DFT results

formula & system & theory & remark & A(¹¹⁵In) principal value (smallest in magnitude) [MHz] & ¹¹⁵In A-tensor principal component (middle in magnitude) [MHz] & A(¹¹⁵In) principal value (largest in magnitude) [MHz] \\
\hline
bixbyite In$_{2}$O$_{3}$ & substitutional nitrogen on the oxygen site, charge +2, spin 1/2, about C1 symmetry, nucleus: In with 5 O at 2.11 to 2.23 Å and 1 N at 2.32 Å, 2.32 Å from the atom with the most spin & HSE & the isotropic part lacks core polarization & -94.5 & -101 & -103 \\